Computed values

| crystal | space group | method | volume [Å³ per atom] |
|---|---|---|---|
| InGa4SbP4 | Cm | PET-MAD-S 1.6+D3(BJ) (machine-learned potential) | 22.5 |